With r²SCAN, we obtain for Te0.57Se0.33In0.1 glass a static dielectric constant of 26.984. With r²SCAN, we obtain for Te0.82Ga0.18 glass a static dielectric constant of 25.613. With r²SCAN, we obtain for amorphous Ge36As26Se38 (remark: a learned potential made the glass) a static dielectric constant of 15.215. With r²SCAN, we obtain for Te0.81Se0.14As0.05 glass a static dielectric constant of 27.173. With r²SCAN, we obtain for Se0.51S0.26Sb0.23 glass a static dielectric constant of 12.068. Calculations on Se0.82Sb0.11S0.07 glass with r²SCAN yield a static dielectric constant of 10.307. Calculations on amorphous Sb21Se79 with r²SCAN yield a static dielectric constant of 13.590. With r²SCAN, we obtain for Bi0.55Al0.23Nb0.22O1.72 glass (remark: a learned potential made the glass) a static dielectric constant of 28.347. Calculations on Nb0.57Bi0.33Ti0.1O2.12 glass with r²SCAN (remark: a learned potential made the glass) yield a static dielectric constant of 28.765. With r²SCAN, we obtain for Te0.78Se0.16Ge0.06 glass a static dielectric constant of 29.021. Calculations on amorphous Sb17Se73S10 with r²SCAN yield a static dielectric constant of 11.630. With r²SCAN, we obtain for Te0.55Se0.27As0.18 glass a static dielectric constant of 25.326. Calculations on S0.46Se0.38Ga0.16 glass with r²SCAN yield a static dielectric constant of 8.342. Calculations on S0.71Ga0.29 glass with r²SCAN yield a static dielectric constant of 8.269. Calculations on Te0.89In0.11 glass with r²SCAN yield a static dielectric constant of 33.406. Calculations on amorphous Sb27S73 with r²SCAN yield a static dielectric constant of 12.599.